Crystal, Symmetry, Case, Method, Remark, Result
amorphous In-Ga-Zn oxide (In:Ga:Zn = 1:3:2), -, "O atom (bonded to 1 In, 2 Ga and 1 Zn; 2.50 Å from the defect) at an O vacancy (charge +2; the missing O was bonded to 2 In, 1 Ga and 1 Zn; nearest metals Ga at 2.1 Å, In at 2.3 Å, Zn at 2.5 Å, In at 2.7 Å and Ga at 3.6 Å)", r²SCAN, "not checked against measurements; a learned potential made the glass; includes a lasting rearrangement of the glass; without the cell's charged background, about 0.2 eV higher per unit of positive charge; with the core hole its sign may differ", initial-state oxygen 1s core-electron binding energy minus its mean value in the film without defects 0.85 eV; initial-state chemical shift of the O 1s XPS binding energy from the same atom's defect-free value 0.22 eV
β-Si3N4, -, "iron at an interstitial site (Fe_{i}), total magnetization (μB): 2 for q = -2, 1 for q = -3", HSE06 + one-dimensional multiphonon theory, "the same atoms are lower as another defect; may be a broken-symmetry spin state; the carrier changes its orbital on the way; the repulsion is overstated; such values missed their lab check badly, and real capture can be far faster", "electron-capture cross section of the -2 charge state at 300 K, direct multiphonon process 2.3e-23 cm²; electron-capture cross section of the -2 charge state at 450 K, direct multiphonon process 6.3e-22 cm²; electron capture coefficient C_n at 300 K by direct multiphonon capture, initial charge state -2 3.1e-16 cm³/s; activation energy of the electron capture cross-section near 300 K, charge state -2 0.24 eV"
clean cobalt (0001) surface, -, "reaction MoOCl4 → MoCl4* + O*, 10 Pa gas pressure, 0.84 nm² cell", transition-state theory on optB88-vdW//r²SCAN+rVV10, r2SCAN+rVV10 missed its lab check on sticking probabilities; other bonds change too; the adsorbed molecule has a nearly broken bond; the path was followed in a higher electronic state; with estimated vibrations, log10 of the forward rate constant from the adsorbed state (s⁻¹) at 250 °C 6.1
interstitial H in amorphous In-Ga-Zn oxide (In:Ga:Zn = 10:1:1), -, "Fermi level at the conduction band minimum, against ½H2", HSE, a learned potential made the glass; not checked against measurements, "sample-to-sample standard deviation of E_form at the most favourable site, charge state +1 0.11 eV; SD over samples of E_f at the most stable site (q = -1, hydride only at q = -1) 0.18 eV"
the gas-phase reaction Ru(PhEt)(C4H6) → Ru(C4H6) + PhEt, -, "C4H6: butadiene, PhEt: ethylbenzene", r²SCAN-D4//PBE0-D3(BJ), not checked against measurements, bond dissociation energy at 298 K (as an enthalpy) 310.2 kJ/mol
"In-Ga-Zn oxide (amorphous, 1:2:1 metal atomic ratio)", -, "O atom (of a hydroxyl; neighbours Zn at 2.02 Å (which has 5 O), Zn at 2.19 Å (4 O), In at 2.21 Å (5 O); H at 0.978 Å; 0.98 Å from the defect) at interstitial H (charge +1; as a hydroxyl; nearest metals Zn at 2.3 Å, Ga at 2.5 Å, In at 2.7 Å, Zn at 2.8 Å and Ga at 3.0 Å)", r²SCAN with a full core hole, such values missed their lab check; a learned potential made the glass; includes a lasting rearrangement of the glass, "O K-edge onset energy relative to that of the same atom in the defect-free cell 1.98 eV; O K-edge XANES centroid shift (same atom, with defect minus without) 0.82 eV"
"aqueous conversion of [Ga(CH3N5)2(OH)2(H2O)2]⁺ (octahedral, singlet, ligand bound by 2 ring N, protonated at ring N ×2) to [Ga(CH3N5)2(OH)2(H2O)]⁺ (trigonal bipyramidal, singlet, ligand bound by 2 ring N, protonated at ring N ×2)", -, "balanced by liquid water; ligand, in any protonation state: 5-aminotetrazolate", LC-ωPBE-D3(BJ)/SMD//B3LYP-D4 with no outer waters, not checked against measurements, standard Gibbs free energy change at 25 °C -10.7 kJ/mol
the aqueous equilibrium [Ru(C6H6O7)(H2O)4]⁺ ⇌ [Ru(C6H5O7)(H2O)3] + H2O + H⁺, -, "ligand, in any protonation state: citrate", PBE0-D3(BJ)/SMD//B3LYP-D4 with no outer waters and a literature proton hydration energy, the same calculation in ωB97M-V/SMD missed its lab check; the method's mean absolute error on like measurements is 4.1 log units, −log K_a at 25 °C -2.9
bare TiN(100) slab, -, "(2,4-dimethylpentadienyl)(ethylcyclopentadienyl)ruthenium adsorbed on a full inhibitor layer of aniline (bound by aniline → C6H6N* + ½ H2; 4.5 per nm²), cell footprint 1.78 nm²", transition-state theory on optB88-vdW//r²SCAN+rVV10, not checked against measurements; its electronic state is in doubt; with estimated vibrations, log10(k_des/s⁻¹) for molecular desorption at 150 °C 11.9
Cu substituting for Al at the metastable form of the coincidence interface of Al-terminated θ-CuAl2(001) with N-terminated WC-type TaN(0001), -, "substituting on the most open Al site, one antisite atom per 1.08 nm², matched at 3:15 surface cells, rotated by 15°, TaN strained by 0.1% and -3.7%", r²SCAN, "not checked against measurements; an idealized interface, with no sites tried inside the TaN; the clean interface may be only metastable; a lower structure may exist", segregation energy from substitutional solution in the CuAl2 bulk (negative when the solute is bound) -0.48 eV
tetragonal (P42/nmc) ZrO2 with Mo on 6.25% of the cation sites and compensating vacancies on 3.12% of the cation sites, -, "stress-free, one quasi-random Zr29Mo2O64 cell", r²SCAN+rVV10, -, effective number of nearest neighbors of Mo 4.5; mean bond distance of Mo to its bonded neighbours 1.835 Å; effective number of nearest neighbors of Zr 6.6; mean bond distance of Zr to its bonded neighbours 2.145 Å; effective number of nearest neighbors of O 3.0; mean bond distance of O to its bonded neighbours 2.107 Å
"In-Ga-Zn oxide (amorphous, 1:3:6 metal atomic ratio)", -, "O atom (neighbours Ga at 1.84 Å (which has 4 O), Ga at 1.87 Å (4 O), In at 2.09 Å (5 O)), quenched sample no. 2, free of defects", LAK ΔSCF on r²SCAN geometries, not checked against measurements; a learned potential made the glass, O 1s core-level binding energy shift relative to the O average in the defect-free film 0.72 eV
adsorbate-free W(110), -, "C atom (bonded to 3 H and S) of intact adsorbed MeSH, surface coverage 0.88 nm⁻²", r²SCAN ΔSCF on r²SCAN+rVV10 geometries, "its lab check passed, but had no case like this; at best metastable, as a reacted form is lower", "binding energy of the C 1s photoemission line (zero at the Fermi level, calibrated using one measured line) 285.01 eV"
H_i near the Si3N4/GaN interfaces (polar faces of GaN), -, "interface 2: Si3N4 on N-face GaN(000-1), distance into amorphous Si3N4: 2.5 Å, coordination at charge +1: 1 N, at charge -1: 1 Si", HSE, "one site in one model; the H stays a proton, with its electrons on the stack's own atoms", "net spin moment, q = 0 1 μB; shortest bond length of the H atom, to N, charge state 0 1.02 Å; net atomic charge on the H atom from IAO population analysis, charge state 0 0.34 e; maximum Hirshfeld spin moment on a single atom (Si), charge state 0 0.52 μB"
alpha-GeTe, No. 160, "platinum at an interstitial site (Pt_{i}), each chemical potential set to the energy per atom of the pure element", r²SCAN+rVV10 with HSE06 band edges, a lower state may be missing; not checked against measurements, "E_form (E_F at midgap) 0.71 eV; energetically most favorable charge state, Fermi level halfway between VBM and CBM 0.00 e"
antiparallel PtSe2 (top)/HfS2 (bottom) bilayer during a lateral shift from AbC AcB to AbC BaC stacking, -, "stacking notation starts at the bottom, capitals mark anions, common in-plane lattice imposed on the layers", DFT-LDA, not checked against measurements; the LDA lacks long-range dispersion, interlayer binding energy (in AbC AcB stacking) 12.10 meV/Å²
fluorinated (-111) facet of m-ZrO2 carrying 18.0 F per square nanometre, -, "reaction Zr* + 4 F* + 2 SiCl4(g) → Zr vacancy + ZrF2Cl2(g) + 2 SiFCl3(g) at a top Zr atom (originally bonded to already come out onto the surface, 6.4 Å from its site, and has 6 F), 1.33 nm² cell of a rebuilt version of the surface", RPBE//r²SCAN+rVV10, "r2SCAN+rVV10 missed its lab check on which materials etch; the surface has many rebuilt forms, and lower ones may exist; the surface is metastable, as it has a lower form", overall reaction energy per atom removed 0.45 eV
InGaZnO4 in the amorphous phase, -, "Ga atom (bonded to 4 O; 3.43 Å from the defect) at an O vacancy holding two H (charge 0; as two H on metals; the missing O was bonded to 1 In, 1 Ga and 1 Zn; nearest metals Ga at 1.8 Å, Zn at 2.2 Å, In at 2.3 Å, Zn at 2.8 Å and Ga at 3.6 Å)", HSE06 on r²SCAN geometries, "such values missed their lab check; a learned potential made the glass; includes a lasting rearrangement of the glass; the sign means little, as η is near 1", ⁷¹Ga quadrupole coupling constant (C_Q) -13.9 MHz
monoclinic ZrO2, P21/c, "Cl on O's site next to a vacancy of Zr, charge -3, on the O site with 3 Zr at 2.05 to 2.16 Å, atom: Zr with 6 O at 2.06 to 2.26 Å and 1 Cl at 2.59 Å, 2.6 Å from the defect", PBEsol ΔSCF on r²SCAN geometries, "such values missed their lab check, which had only other elements", change in zirconium 3d binding energy from its perfect-crystal value -0.47 eV
the aqueous cleavage of the Si-O bond of Si(NH2)2(OH)-OSiH3 (a cluster model of silicon oxynitride) by H3PO4, -, "3 further explicit waters, etchant at 1 mol/L, associative path", ωB97M-V/SMD//B3LYP-D4, "this method missed its lab check; probably overstates the barrier, as another protonated group would leave first; a lower path may exist", in vacuo electronic energy contribution to the free energy of activation at 25 °C 78.1 kJ/mol; continuum solvation contribution to ΔG‡ at 25 °C -5.2 kJ/mol; ΔZPE‡ at 25 °C -2.8 kJ/mol; thermal enthalpy component of the free energy barrier at 25 °C -1.8 kJ/mol; entropic contribution (−TΔS‡) to the Gibbs free energy of activation at 25 °C 4.1 kJ/mol
splitting of adsorbed CH into adsorbed carbon and adsorbed H on Al-terminated Al3Ti(110), -, -, RPBE//rev-vdW-DF2, not checked against measurements, ΔE of reaction with adsorbates at infinite separation 0.88 eV
hexagonal ScRuSi, -, cell and coordinates from the r²SCAN meta-GGA, r²SCAN + SOC, -, "(ρ₀λ)_a, constant mean free path 206 ×10⁻¹⁶ Ω m²; (ρ₀λ)_c, constant mean free path 13.6 ×10⁻¹⁶ Ω m²; ratio λ/⟨σ⟩ of mean free path to direction-averaged conductivity (constant λ) 36.1 ×10⁻¹⁶ Ω m²"
gas-phase reaction Si(iBu)F3 → SiF3 + iBu, -, -, a collision-limit estimate on r²SCAN-D4//PBE0-D3(BJ), not checked against measurements, upper limit of log10 k∞ (k∞ in s⁻¹) at 200 °C -22.1; upper limit of log10 k∞ (k∞ in s⁻¹) at 300 °C -14.8; upper limit of log10 k∞ (k∞ in s⁻¹) at 400 °C -9.6
Ag, Fm-3m, "In-Rh pair (In on Ag's site and Rh on Ag's site), 108-site supercell, 5.05 Å apart, on lattice sites 5.03 Å apart, sharing 2 host neighbours", r²SCAN, this method missed its lab check on indium's pairs in Cu and Ag; may not be converged with the k-mesh, E_b (positive if bound) -0.005 eV